WTa₃C₄ (space group R3̄m), +2% uniaxial strain along [0001], other dimensions held by PET-MAD-S 1.6 (machine-learned potential) => energy relative to the unstrained cell 5.351 meV/atom, uniaxial stress, positive in tension 7.879 GPa
GaInAsSb (space group Pmm2), +2.4% biaxial strain in the (001) plane, other dimensions held by DFT-PBE => energy relative to the unstrained cell 10.14 meV/atom, mean in-plane stress, positive in tension 2.205 GPa
ordered Zn₀.₅Hg₀.₅Te (space group R3m), -2% biaxial strain in the (0001) plane by Stillinger-Weber (force field) => energy relative to the unstrained cell 6.450 meV/atom, mean in-plane stress, positive in tension -1.628 GPa
Ni₉Fe₂Mn (space group Cmmm), +0.8% biaxial strain in the (001) plane by MEAM (force field) => energy relative to the unstrained cell 1.098 meV/atom, mean in-plane stress, positive in tension 1.925 GPa
D022 TiAl3 (space group I4/mmm), -3% biaxial strain in the (001) plane by DFT-PBEsol (remark: doubtful) => energy relative to the unstrained cell 26.83 meV/atom
NiFeB₂ (space group Amm2), +1.5% shear strain between [001] and [010] by SevenNet-0 (machine-learned potential) => energy relative to the unstrained cell 0.442 meV/atom, shear stress 1.182 GPa
Mo₄Ta₂CN₅ (space group P3m1), +1% biaxial strain in the (0001) plane by MACE-MPA-0 (machine-learned potential) => energy relative to the unstrained cell 3.845 meV/atom, mean in-plane stress, positive in tension 5.736 GPa
SnPbAg₂S₄ (space group C2/m), -0.8% uniaxial strain along [100] by PET-MAD-S 1.6 (machine-learned potential) => energy relative to the unstrained cell 0.219 meV/atom, uniaxial stress, positive in tension -0.413 GPa
3R-gallium selenide, +1.5% biaxial strain in the (0001) plane by r²SCAN+D4 => energy relative to the unstrained cell 4.121 meV/atom, mean in-plane stress, positive in tension 1.750 GPa
AlGa₂N₃ (space group P3m1), +2.4% uniaxial strain along [0001], other dimensions held by DFT-PBEsol => energy relative to the unstrained cell 7.709 meV/atom, uniaxial stress, positive in tension 9.347 GPa
LiBSe2 (space group P3m1), +3% biaxial strain in the (0001) plane by revPBE+D3(BJ) => energy relative to the unstrained cell 13.83 meV/atom, mean in-plane stress, positive in tension 3.994 GPa
In₂GeSiO₇ (space group Cm), +2% biaxial strain in the (010) plane, other dimensions held by SevenNet-l3i5 (machine-learned potential) => energy relative to the unstrained cell 9.578 meV/atom, mean in-plane stress, positive in tension 5.746 GPa
MgTl₃ (space group P6₃/mmc), -1.5% uniaxial strain along [11-20] by DFT (LDA) => energy relative to the unstrained cell 0.142 meV/atom, uniaxial stress, positive in tension -0.193 GPa
Ga₆InAs₇ (space group R3m), +1.6% biaxial strain in the (11-20) plane by PET-MAD-S 1.6+D3(BJ) (machine-learned potential) => energy relative to the unstrained cell 5.129 meV/atom, mean in-plane stress, positive in tension 2.141 GPa
hexagonal gallium nitride, -1% uniaxial strain along [1-100] by Stillinger-Weber (force field) => energy relative to the unstrained cell 1.006 meV/atom, uniaxial stress, positive in tension -2.749 GPa
ordered HfS₀.₅Se₁.₅ (space group P3̄m1), +2% biaxial strain in the (0001) plane by PBE+D3(BJ) => energy relative to the unstrained cell 8.157 meV/atom, mean in-plane stress, positive in tension 2.748 GPa
CdKSb (space group P4/nmm), -2% biaxial strain in the (001) plane by PET-MAD-S 1.6 (machine-learned potential) => energy relative to the unstrained cell 3.766 meV/atom, mean in-plane stress, positive in tension -0.990 GPa
W₃S₅Se (space group Cm), +3% biaxial strain in the (001) plane, other dimensions held by GFN1-xTB (tight binding) => energy relative to the unstrained cell 21.93 meV/atom, mean in-plane stress, positive in tension 6.407 GPa
L12 Au₃Pt, +0.5% uniaxial strain along [111] by DFT-r2SCAN => energy relative to the unstrained cell 0.140 meV/atom, uniaxial stress, positive in tension 0.478 GPa
cubic barium titanate, +1.5% biaxial strain in the (001) plane, other dimensions held by DFT-PBEsol => energy relative to the unstrained cell 6.670 meV/atom, mean in-plane stress, positive in tension 5.876 GPa
ordered Mg₀.₅Zn₀.₅Se (space group P3m1), +1% uniaxial strain along [1-100], other dimensions held by DFT-PBE => energy relative to the unstrained cell 0.527 meV/atom, uniaxial stress, positive in tension 0.766 GPa
Ti3AlC2 (space group P63/mmc), -3% biaxial strain in the (0001) plane, other dimensions held by DFT-PBEsol => energy relative to the unstrained cell 34.14 meV/atom, mean in-plane stress, positive in tension -15.49 GPa
wurtzite zinc selenide (space group P6₃mc), +0.75% biaxial strain in the (0001) plane by Stillinger-Weber (force field) => energy relative to the unstrained cell 0.887 meV/atom, mean in-plane stress, positive in tension 0.845 GPa
Ga₂InScO₆ (space group R3), -1.5% biaxial strain in the (0001) plane by DFT-PBEsol => energy relative to the unstrained cell 6.534 meV/atom, mean in-plane stress, positive in tension -5.996 GPa